Simulation summary

| compound | space group | case | functional | remark | result |
|---|---|---|---|---|---|
| ZrPd6Si4 | P-6m2 | - | DFT-r2SCAN | - | N(E) within ~0.4 eV of EF 0.379 states/eV per atom |
| Ca₂Au₆Sb | P3̄m1 | - | SevenNet-l3i5 (machine-learned potential) | - | atomic volume 22.6 A^3/atom |
| ScZrGa₄ | Imm2 | (0 1 0) surface plane, 6.6 Å thick | DFT-HSE06 | - | work function 4.31 eV |
| zirconium boride | - | film with its surfaces parallel to the (101̄1) planes, t ≈ 13 Å, outermost Zr atoms replaced with Hf | v2-sregTM | - | work function 4.39 eV |
| Ti₆CoS₂ | P31m | - | SOGGA | - | N(E) within ~0.4 eV of EF 0.782 states/eV per atom |
| ordered CuAlSe₁.₅Te₀.₅ | C2 | Ag_Cu, 25% Ag substitution | GW (G0W0 from PBEsol) | - | calculated width of the largest electronic gap close to EF 1.718 eV; calculated electronic gap between occupied and empty levels 1.718 eV |
| RhSn₄ | I4₁/acd | - | DFT-PBEsol | - | atomic volume 22.8 A^3/atom |
| BaNi₂Ge | P6₃/mmc | (101̄0) surface plane, 10.7 Å thick | BEEF-vdW | doubtful: it includes the strain energy of another functional's geometry | γ_surf 1.11 J m-2 |
| ordered SrCu₂Sn₀.₅Ge₁.₅ | P4̄m2 | neutral Va_Sn, simulation box of 40 atoms | DFT (LDA) | - | N(E) within ~0.4 eV of EF 0.426 states/eV per atom |
| HfTa₂Al₂ | P4/mbm | (1 0 0) surface plane, 10.7 Å thick | r2SCAN+SOC | - | N(E) within ~0.2 eV of EF 0.825 states/eV per atom |
| RhCu₅ | R32 | (101̄0) surface plane, 6.4 Å thick | r2SCAN+SOC | - | N(E) within ~0.2 eV of EF 0.553 states/eV per atom |
| CdSiN₂ | I4̄2d | (1 1 0) surface plane, 13.5 Å thick | PET-OMAD-S (machine-learned potential) | - | γ_surf 1.90 J m-2 |
| tribarium silicate | I4/mcm | Mo_Si, 1/4 substitution | r2SCAN+D3(BJ)-ATM | - | calculated width of the largest electronic gap close to EF 1.654 eV; calculated electronic gap between occupied and empty levels 0.676 eV |
| Sr5Si2Bi | I4/mcm | neutral Bi vacancy, 32-atom cell, from the pure elements | DFT-r2SCAN | - | defect formation enthalpy ΔHf 3.57 eV |
| BaIr₂PdGa₄ | R3̄m | - | DFT-PBEsol | - | bulk elastic modulus 96 GPa |
| YAu₂Ga₂ | I4/mmm | (1 0 0) surface plane, 7.9 Å thick | DFT-HSE06 | - | calculated band gap Eg 0.00 eV |
| AlGa₄NP₄ | P1 | - | MACE-MPA-0+D3(BJ) (machine-learned potential) | - | atomic volume 18.0 A^3/atom |
| MgPtPdAl | F-43m | - | DFT-PBEsol | without LO-TO splitting | highest optical phonon frequency at Γ 317 cm⁻¹ |
| Li8O2Br3Cl | Amm2 | - | PBEsol+D3 | - | E_form -1.95 eV/atom |
| CsAgTeCl₆ | P312 | (112̄0) surface plane, 10.4 Å thick | DFT-HSE06 | - | calculated band gap Eg 2.86 eV |
| Hf₄GaSnN₂ | P6̄m2 | (112̄0) surface plane, 6.4 Å thick | DFT-PBEsol | - | work function 3.66 eV |
| Y₂PtNi₃Si₄ | P4̄m2 | Bi_Si (site 1 of 3), 1/16 substitution | DFT-HSE06 | - | N(E) within ~0.4 eV of EF 0.352 states/eV per atom |
| ScNi₄Au | F4̄3m | Zn_Ni, 3.12% Zn substitution | HSEsol | - | N(E) within ~0.4 eV of EF 0.503 states/eV per atom |
| BaReF₆ | R3̄m | (112̄0) surface plane, 11.2 Å thick | DFT-PBEsol | - | calculated band gap Eg 1.13 eV |